Simulation summary

Formula & Symmetry & Functional & Result & observed \\
\hline
Ti2Fe4O9 & C2/c & r2SCAN+U & formation energy -2.29 eV atom⁻¹ & - \\
tetragonal bismuth chloride oxide & P4/nmm & r2SCAN+rVV10 & mass per unit volume 7.75 g/cm³; signed distance to the hull of all other phases (positive above) -119 meV atom⁻¹; cohesive energy 3.71 eV atom⁻¹ & density 7.72 g/cm³ (288 K) \\